{"compound": "TiN(001)/a-ZrO2/TiN(001) stack with 5.2 extra O atoms per nm²", "system": "N atom (bonded to 5 Ti at 2.07 to 2.25 Å; in the electrode's outer plane) in a stack", "method": "PBEsol ΔSCF on r2SCAN geometries", "remark": "atoms' shifts narrowly missed their lab check; one small model of the interface", "core-level N 1s binding energy (from the Fermi level, calibrated to one measured line) [eV]": 396.64, "core-level N 1s binding-energy shift (relative to the mean line inside the electrode) [eV]": -0.84, "initial-state part of the N 1s shift (relative to the mean line inside the electrode) [eV]": -0.71, "final-state (screening) part of the N 1s shift (relative to the mean line inside the electrode) [eV]": -0.13}
{"compound": "corundum (Al2O3)", "system": "silicon atom occupying an aluminum lattice site", "method": "r²SCAN", "unpaired electrons (charge +1)": 0.0, "unpaired electrons (charge 0)": 1, "unpaired electrons (charge -1)": 0.0}
{"compound": "initially clean Mo(110) after adsorption of 14.3 F atoms per nm²", "system": "0.84 nm² supercell", "method": "r2SCAN+rVV10", "mean Bader charge (added F bonded to 3 Mo) [e]": -0.69, "mean F-Mo bond length (added F bonded to 3 Mo) [Å]": 2.200}
{"compound": "monoclinic ZrO2", "space_group": "P21/c, no. 14", "system": "interstitial hydrogen atom adjacent to an aluminum atom occupying a zirconium lattice site, charge 0, C1 symmetry, local vibrational mode: the highest of 2, mainly a stretch of O-H", "method": "RPBE at r2SCAN's lattice", "harmonic wavenumber (72-site cell, one k-point) [cm-1]": 3564}
{"compound": "an isolated pair of neutral S and Ge atoms", "system": "lowest electronic state found, relative to the separate atoms", "method": "scalar-relativistic ωB97M-V", "remark": "not checked against measurements", "interaction energy (1.8 Å apart) [eV]": -4.849}
{"compound": "gas-phase dissociative electron attachment e⁻ + SnCl2(OtBu) → SnCl(OtBu)⁻ + Cl", "method": "PBE0-D3(BJ)//ωB97X-D3(BJ)", "remark": "not checked against measurements", "thermochemical threshold energy at 0 K [eV]": 0.80}
{"compound": "amorphous InGaZnO4 with 6.9×10¹⁴ OH/cm²", "system": "reaction HfCl4 → HfCl3* + Cl* at a full inhibitor layer of aniline (bound by aniline + OH* → C6H6N* + H2O; 4.3 per nm²), less one molecule per cell,, at a gas pressure of 10 Pa, in a 1.16 nm² simulation cell", "method": "transition-state theory on HSE06-D3(BJ)//r2SCAN+rVV10", "remark": "not checked against measurements; from a constrained structure, not a true saddle; one patch of a glass that a learned potential made; the product can fall back, so it assumes a further step that takes 1 s; the slab has a lower form; with estimated vibrations", "log10 of the net rate per site in s⁻¹, ignoring competing reactions (150 °C)": -1.1, "log10 of the net rate per site in s⁻¹, ignoring competing reactions (250 °C)": -2.2, "log10 of the net rate per site in s⁻¹, ignoring competing reactions (350 °C)": -4.1}
{"compound": "(0001) surface of ruthenium with every fcc hollow occupied by one hydrogen atom", "system": "C atom (in C2H2F3O2; bonded to 3 F and C) of reacted CF3COOH (turned into C2H2F3O2 (with H from the slab, on Ru)), surface coverage 0.99 nm⁻²", "method": "RPBE ΔSCF on r2SCAN+rVV10 geometries", "remark": "its lab check passed, but had no case like this; other products may be lower", "core-level C 1s binding energy (from the Fermi level, calibrated to one measured line) [eV]": 291.73}